Relaxed structures from a DFT study of Mg on In's site at the In core of the 90° Shockley partial in InP (F-43m)

They can include metastable forms and reference structures, such as a clean host or a free molecule. Learned potentials proposed many of the starting structures, and made any amorphous part.

The defect in the dipole's cell (In287MgP288, charge +2, net moment 1 μB), relaxed in r2SCAN:
576
Lattice="20.4103 -20.5032 0.021 22.9027 20.5032 -0.0398 0 0 16.707" pbc="T T T"
P 11.42 -10.679 0.016
In 21.091 -9.823 0.005
In 28.281 -9.815 0.007
P 21.137 -7.263 0.009
P 28.303 -7.262 0.009
In 16.334 -6.401 0.003
In 23.547 -6.399 0.007
In 30.703 -6.426 0.029
P 30.782 -3.861 0.013
P 37.696 -3.928 -0.003
P 16.475 -3.843 0.004
P 23.691 -3.838 0.004
In 18.925 -2.987 0.009
In 26.099 -2.959 -0.003
P 19.316 -0.448 0.021
In 21.736 0.439 -0.007
P 36.883 2.934 -0.012
P 22.061 2.985 0.001
P 15.008 3.094 0.003
In 17.383 3.904 0.007
In 24.482 3.86 -0.007
P 17.437 6.444 0.016
P 24.594 6.415 -0.003
P 31.884 6.353 0.036
In 34.308 7.239 -0.012
In 12.66 7.269 -0.009
In 19.831 7.281 0.002
In 27.016 7.255 -0.001
P 12.65 9.806 -0.005
P 19.84 9.831 0.007
P 27.051 9.817 -0.009
In 15.045 10.635 0.04
In 22.235 10.687 -0.01
In 29.47 10.663 0.001
P 22.18 13.245 -0.019
P 29.439 13.23 -0.025
In 17.394 14.028 -0.003
In 24.582 14.091 -0.029
In 31.867 3.773 0.111
P 15.008 13.182 0.092
In 14.562 0.581 0.208
In 33.186 -3.086 0.29
P 33.937 -0.614 0.9
In 12.042 0.689 1.395
P 36.011 -0.629 1.737
In 12.668 -6.295 2.044
P 12.736 -3.697 1.963
P 30.046 -0.498 2.008
In 4.668 0.435 2.041
In 25.374 0.444 1.998
In 40.862 0.447 2.024
P 11.42 3.055 2.016
In 6.762 3.907 2.035
In 13.768 3.966 2.041
In 23.227 17.508 2.037
P 22.869 20.059 2.02
P 17.633 -17.509 2.079
In 20.04 -16.647 2.082
P 19.918 -14.095 2.086
P 27.1 -14.058 2.075
In 15.031 -13.27 2.093
In 22.321 -13.239 2.086
P 15.038 -10.689 2.091
P 22.289 -10.684 2.089
P 29.45 -10.678 2.088
In 31.859 -9.891 2.1
In 10.217 -9.787 2.108
In 17.465 -9.828 2.095
In 24.688 -9.82 2.092
P 31.845 -7.354 2.098
P 17.517 -7.259 2.104
P 24.722 -7.266 2.091
P 10.235 -7.195 2.09
In 19.945 -6.407 2.098
In 27.121 -6.418 2.092
P 5.204 -3.852 2.088
P 27.225 -3.861 2.082
P 20.094 -3.846 2.106
In 36.516 -3.142 2.101
In 7.633 -3.018 2.111
In 22.521 -2.97 2.089
In 29.621 -3.038 2.097
In 15.275 -2.945 2.075
P 7.121 -0.473 2.067
P 22.927 -0.429 2.069
In 18.233 0.432 2.143
P 4.399 2.983 2.052
P 18.493 2.982 2.1
P 25.703 2.99 2.068
In 35.546 3.714 2.075
In 28.16 3.818 2.074
In 20.893 3.851 2.095
P 35.511 6.312 2.064
P 20.998 6.406 2.092
P 28.241 6.386 2.081
P 13.838 6.492 2.097
In 30.675 7.226 2.128
In 9.095 7.285 2.09
In 16.243 7.272 2.104
In 23.4 7.272 2.087
P 16.248 9.815 2.121
P 23.431 9.831 2.082
P 30.706 9.81 2.09
In 18.638 10.665 2.097
In 25.841 10.679 2.078
P 18.588 13.217 2.095
P 25.801 13.242 2.064
In 20.972 14.084 2.073
In 28.215 14.087 2.065
P 20.843 16.642 2.051
In 34.226 -6.535 2.227
P 15.838 -0.446 2.171
P 33.035 2.881 2.249
P 34.167 -3.997 2.412
In 32.351 0.413 2.649
P 12.055 -0.342 3.906
P 39.578 -0.437 4.042
In 28.822 0.425 4.041
In 37.091 0.426 3.984
In 11.6 -2.873 4.115
P 3.558 -0.457 4.149
P 26.434 -0.439 4.137
In 1.14 0.435 4.139
In 7.783 0.717 4.145
P 14.891 2.996 4.131
P 36.857 2.969 4.143
P 7.963 3.159 4.144
In 39.294 3.838 4.121
Mg 10.36 3.907 4.099
P 10.26 6.407 4.143
P 29.5 13.292 4.149
P 24.441 16.642 4.131
In 19.641 17.525 4.127
P 21.238 -17.52 4.169
In 23.629 -16.652 4.169
P 16.28 -14.105 4.174
P 23.513 -14.104 4.174
In 18.7 -13.248 4.173
In 25.904 -13.241 4.171
P 11.423 -10.69 4.189
P 18.68 -10.688 4.177
P 25.859 -10.694 4.178
In 28.257 -9.863 4.178
In 13.834 -9.778 4.17
In 21.093 -9.832 4.177
P 21.14 -7.274 4.18
P 28.249 -7.324 4.181
P 13.862 -7.188 4.152
In 30.661 -6.588 4.192
In 16.315 -6.374 4.189
In 23.546 -6.405 4.178
In 9.024 -6.296 4.179
P 30.64 -4.066 4.17
P 37.708 -3.902 4.202
P 16.428 -3.808 4.203
P 23.684 -3.849 4.175
P 9.055 -3.681 4.167
In 3.938 -3.009 4.168
In 18.899 -2.971 4.189
In 26.089 -2.985 4.168
In 14.589 0.441 4.196
In 21.773 0.436 4.187
P 29.354 2.944 4.185
P 22.079 2.984 4.174
In 17.299 3.835 4.175
In 24.5 3.852 4.16
P 31.879 6.344 4.24
P 17.402 6.392 4.189
P 24.611 6.414 4.167
In 19.8 7.249 4.179
In 34.31 7.224 4.159
In 12.613 7.295 4.176
In 27.031 7.269 4.166
P 12.644 9.834 4.182
P 19.827 9.804 4.18
P 27.075 9.839 4.162
In 15.051 10.62 4.216
In 22.222 10.672 4.171
In 29.497 10.707 4.17
P 22.175 13.231 4.161
In 17.396 14.046 4.189
In 24.574 14.083 4.151
P 19.333 -0.436 4.254
In 31.849 3.765 4.332
P 15.029 13.158 4.268
In 32.926 -3.122 4.491
P 32.249 -0.634 5.129
P 30.17 -0.631 5.951
P 36.127 -0.501 6.129
In 40.822 0.435 6.135
In 11.41 0.691 6.098
P 5.215 -3.848 6.247
In 29.582 -3.125 6.243
In 7.64 -2.999 6.227
In 4.682 0.44 6.245
P 4.405 2.986 6.24
P 11.451 3.153 6.224
In 28.125 3.848 6.246
In 6.764 3.916 6.247
P 35.56 6.399 6.249
P 13.84 6.455 6.247
In 9.097 7.29 6.194
In 25.845 10.675 6.249
P 25.806 13.24 6.237
In 20.974 14.093 6.246
In 28.22 14.089 6.232
P 20.839 16.652 6.219
In 23.225 17.517 6.216
P 22.859 20.068 6.174
P 17.609 -17.517 6.253
In 20.024 -16.658 6.256
P 19.907 -14.103 6.265
P 27.102 -14.05 6.268
In 15.073 -13.226 6.263
In 22.313 -13.248 6.264
P 15.054 -10.657 6.255
P 22.281 -10.692 6.268
P 29.453 -10.67 6.27
In 31.856 -9.866 6.291
In 10.217 -9.791 6.276
In 17.481 -9.819 6.264
In 24.68 -9.829 6.264
P 17.531 -7.258 6.262
P 24.708 -7.277 6.27
P 31.846 -7.328 6.304
P 10.232 -7.2 6.27
In 19.956 -6.407 6.268
In 27.109 -6.446 6.271
In 12.67 -6.321 6.261
P 20.102 -3.851 6.266
P 27.188 -3.893 6.268
P 12.736 -3.725 6.264
In 22.527 -2.978 6.265
In 36.509 -3.048 6.274
In 15.244 -2.914 6.306
P 7.134 -0.45 6.255
P 22.931 -0.438 6.274
In 18.076 0.441 6.312
In 25.344 0.458 6.253
P 18.473 2.979 6.264
P 25.683 3.001 6.259
In 20.886 3.841 6.256
In 35.642 3.839 6.273
In 13.866 3.916 6.259
P 20.997 6.4 6.264
P 28.23 6.408 6.262
In 16.239 7.266 6.279
In 23.402 7.264 6.254
In 30.662 7.252 6.304
P 16.247 9.809 6.304
P 23.434 9.826 6.256
P 30.7 9.827 6.266
In 18.641 10.654 6.269
P 18.597 13.204 6.267
In 34.238 -6.524 6.37
P 15.585 -0.364 6.405
P 33.222 2.938 6.429
P 34.192 -3.981 6.487
In 33.846 0.462 6.818
P 10.553 -0.497 8.145
In 29.122 0.434 8.194
In 37.364 0.403 8.162
P 21.234 -17.521 8.343
In 23.624 -16.65 8.347
In 25.904 -13.2 8.343
P 13.891 -7.23 8.331
P 16.477 -3.84 8.35
In 3.971 -2.998 8.345
In 11.297 -2.988 8.281
In 26.099 -2.959 8.349
P 39.754 -0.454 8.267
P 26.631 -0.431 8.266
In 1.137 0.432 8.315
In 21.735 0.441 8.338
P 36.884 2.934 8.341
P 7.961 3.04 8.318
P 22.061 2.986 8.35
P 29.389 2.974 8.312
In 24.483 3.861 8.344
In 39.296 3.852 8.316
In 10.326 3.962 8.33
P 24.595 6.416 8.35
P 10.259 6.489 8.314
In 34.308 7.239 8.341
In 12.667 7.279 8.338
P 12.652 9.814 8.347
P 27.052 9.82 8.345
In 22.24 10.693 8.344
P 29.44 13.235 8.33
P 22.187 13.252 8.335
In 24.59 14.098 8.326
P 24.464 16.659 8.303
In 19.642 17.493 8.316
P 16.283 -14.092 8.356
P 23.521 -14.097 8.35
In 18.702 -13.238 8.355
P 11.42 -10.679 8.37
P 18.677 -10.678 8.357
P 25.879 -10.654 8.354
In 13.843 -9.807 8.351
In 21.092 -9.823 8.356
In 28.28 -9.81 8.351
P 21.138 -7.264 8.361
P 28.303 -7.258 8.361
In 8.952 -6.404 8.36
In 16.334 -6.4 8.353
In 23.548 -6.399 8.359
In 30.704 -6.426 8.381
P 30.782 -3.86 8.366
P 37.697 -3.926 8.351
P 8.863 -3.837 8.351
P 23.692 -3.839 8.356
In 18.927 -2.985 8.358
P 3.589 -0.447 8.353
P 19.313 -0.445 8.355
In 8.208 0.506 8.363
P 15.024 3.117 8.361
In 17.4 3.914 8.367
P 31.884 6.353 8.389
P 17.445 6.453 8.366
In 19.838 7.287 8.355
In 27.017 7.257 8.353
P 19.845 9.837 8.36
In 15.048 10.64 8.392
In 29.471 10.666 8.355
P 15.009 13.186 8.446
In 17.396 14.03 8.35
In 31.867 3.773 8.464
In 33.186 -3.085 8.643
In 14.553 0.615 8.575
P 33.935 -0.614 9.253
In 12.059 0.638 9.859
P 36.01 -0.628 10.089
P 12.756 -3.73 10.314
In 25.374 0.445 10.348
P 17.634 -17.507 10.432
In 20.041 -16.646 10.434
P 19.918 -14.094 10.439
P 27.092 -14.051 10.427
In 15.031 -13.271 10.446
In 22.321 -13.236 10.436
P 15.038 -10.689 10.444
P 22.288 -10.682 10.441
P 29.449 -10.658 10.442
In 31.863 -9.885 10.45
In 17.465 -9.827 10.446
In 24.687 -9.818 10.443
P 24.721 -7.265 10.445
P 10.235 -7.195 10.447
In 19.945 -6.406 10.45
In 27.12 -6.416 10.444
In 12.676 -6.321 10.395
P 27.224 -3.86 10.436
P 5.226 -3.831 10.445
In 22.522 -2.97 10.44
In 15.287 -2.944 10.425
P 30.045 -0.497 10.362
P 22.926 -0.427 10.415
In 4.771 0.442 10.444
In 40.865 0.449 10.372
P 4.405 2.982 10.413
P 25.703 2.99 10.419
P 11.448 3.068 10.397
In 35.546 3.714 10.428
In 28.16 3.818 10.427
In 6.757 3.914 10.381
In 20.905 3.855 10.448
In 13.813 3.977 10.414
P 35.51 6.312 10.417
P 21.004 6.411 10.446
P 28.241 6.386 10.434
P 13.849 6.5 10.447
In 9.069 7.313 10.394
In 23.405 7.277 10.441
P 23.436 9.837 10.436
P 30.705 9.81 10.444
In 25.846 10.688 10.432
P 18.59 13.22 10.448
P 25.812 13.252 10.419
In 20.975 14.087 10.426
In 28.226 14.105 10.421
P 20.846 16.644 10.404
In 23.231 17.51 10.391
P 22.873 20.06 10.363
In 10.216 -9.786 10.463
P 31.846 -7.35 10.453
P 17.517 -7.259 10.454
P 20.094 -3.845 10.456
In 36.516 -3.141 10.454
In 7.647 -2.955 10.468
In 29.621 -3.038 10.45
P 7.238 -0.401 10.52
P 15.858 -0.443 10.506
In 18.25 0.432 10.485
P 18.509 2.983 10.455
In 30.675 7.226 10.482
In 16.258 7.279 10.456
P 16.25 9.82 10.475
In 18.642 10.668 10.45
In 34.227 -6.532 10.58
P 33.035 2.88 10.602
P 34.167 -3.995 10.766
In 32.35 0.413 11.003
P 12.214 -0.417 12.243
In 37.089 0.426 12.335
P 39.575 -0.437 12.387
In 28.82 0.425 12.395
P 21.236 -17.518 12.522
In 23.626 -16.646 12.521
P 16.279 -14.104 12.528
P 23.51 -14.099 12.527
In 18.699 -13.246 12.525
In 25.899 -13.235 12.526
P 11.423 -10.692 12.542
P 18.678 -10.686 12.53
P 25.856 -10.69 12.532
In 28.25 -9.855 12.533
In 13.836 -9.782 12.526
In 21.092 -9.83 12.53
P 21.139 -7.271 12.534
P 28.247 -7.319 12.536
P 13.865 -7.194 12.512
In 30.661 -6.586 12.547
In 16.316 -6.377 12.541
In 23.545 -6.404 12.532
In 9.025 -6.283 12.535
P 30.64 -4.065 12.524
P 23.682 -3.847 12.528
P 9.054 -3.667 12.528
In 3.939 -3.005 12.521
In 18.903 -2.972 12.542
In 26.088 -2.985 12.522
In 11.607 -2.919 12.458
P 3.551 -0.457 12.484
P 26.431 -0.438 12.49
In 1.139 0.438 12.481
In 21.781 0.436 12.538
P 29.353 2.944 12.538
P 14.92 2.986 12.49
P 22.086 2.985 12.529
P 36.856 2.969 12.496
P 7.919 3.132 12.494
In 17.322 3.84 12.533
In 39.293 3.839 12.473
In 24.505 3.854 12.514
In 10.305 3.991 12.469
P 17.407 6.395 12.545
P 24.613 6.416 12.521
P 10.262 6.514 12.487
In 34.31 7.223 12.512
In 12.666 7.31 12.536
In 19.806 7.251 12.533
In 27.033 7.271 12.519
P 12.645 9.843 12.537
P 19.829 9.806 12.534
P 27.077 9.841 12.515
In 22.224 10.674 12.525
In 29.499 10.71 12.523
P 22.176 13.232 12.514
P 29.505 13.296 12.503
In 17.397 14.047 12.542
In 24.576 14.084 12.504
P 24.442 16.643 12.484
In 19.641 17.526 12.479
P 37.707 -3.901 12.555
P 16.433 -3.811 12.553
P 19.343 -0.438 12.6
In 14.668 0.43 12.576
In 8.273 0.627 12.631
P 31.879 6.344 12.593
In 15.056 10.624 12.571
P 15.029 13.161 12.622
In 31.849 3.764 12.685
In 32.925 -3.121 12.845
P 32.248 -0.633 13.483
In 10.973 0.644 14.158
P 30.169 -0.63 14.305
P 36.129 -0.501 14.482
In 40.813 0.434 14.481
P 11.43 3.097 14.549
P 22.845 20.065 14.51
P 17.605 -17.517 14.605
In 20.019 -16.656 14.607
P 19.905 -14.101 14.617
P 27.091 -14.054 14.623
In 15.073 -13.225 14.619
In 22.311 -13.244 14.618
P 15.054 -10.656 14.613
P 22.279 -10.689 14.622
P 29.451 -10.662 14.622
In 10.218 -9.791 14.628
In 17.481 -9.818 14.619
In 24.678 -9.828 14.621
P 17.529 -7.257 14.618
P 24.707 -7.275 14.624
P 10.233 -7.2 14.621
In 19.955 -6.406 14.623
In 27.108 -6.445 14.628
In 12.67 -6.32 14.62
P 5.209 -3.855 14.599
P 27.188 -3.893 14.622
P 20.101 -3.849 14.622
P 12.738 -3.726 14.625
In 29.582 -3.124 14.597
In 7.625 -2.972 14.592
In 22.526 -2.977 14.62
In 36.509 -3.048 14.627
P 7.057 -0.452 14.595
P 22.929 -0.437 14.631
In 4.657 0.446 14.576
In 25.342 0.458 14.609
P 4.397 2.991 14.589
P 18.483 2.976 14.622
P 25.684 3 14.614
In 20.893 3.841 14.612
In 28.126 3.848 14.6
In 35.642 3.839 14.627
In 6.759 3.911 14.614
In 13.854 3.879 14.603
P 13.835 6.426 14.61
P 20.998 6.4 14.619
P 28.23 6.408 14.616
P 35.56 6.399 14.602
In 9.071 7.303 14.593
In 16.235 7.254 14.636
In 23.403 7.263 14.608
P 23.433 9.824 14.609
P 30.701 9.827 14.618
In 18.636 10.648 14.623
In 25.844 10.673 14.603
P 18.593 13.199 14.62
P 25.804 13.236 14.59
In 20.971 14.089 14.598
In 28.217 14.085 14.585
P 20.834 16.649 14.572
In 23.22 17.514 14.566
In 31.857 -9.864 14.652
P 31.846 -7.327 14.658
In 34.238 -6.524 14.726
In 15.25 -2.926 14.659
In 18.108 0.436 14.67
In 30.662 7.252 14.658
P 16.242 9.8 14.658
P 34.192 -3.981 14.84
P 15.635 -0.386 14.773
P 33.222 2.938 14.783
In 33.847 0.462 15.172
P 10.525 -0.469 16.417
In 29.121 0.434 16.548
In 37.365 0.402 16.517
In 11.282 -2.944 16.621
P 39.756 -0.454 16.621
P 26.631 -0.431 16.621
P 21.226 -17.521 16.693
In 23.616 -16.647 16.696
P 16.283 -14.093 16.71
P 23.518 -14.095 16.703
In 18.702 -13.238 16.71
In 25.904 -13.202 16.708
P 18.677 -10.678 16.712
P 25.878 -10.656 16.708
In 13.841 -9.801 16.708
P 13.888 -7.223 16.693
In 8.951 -6.406 16.71
P 8.861 -3.842 16.697
In 3.958 -3.009 16.69
P 3.529 -0.463 16.668
In 1.096 0.43 16.659
In 8.172 0.474 16.675
P 7.949 3.018 16.672
P 29.389 2.974 16.667
In 10.312 3.948 16.668
In 39.295 3.852 16.67
P 10.252 6.478 16.675
P 24.452 16.651 16.655
In 19.641 17.492 16.669
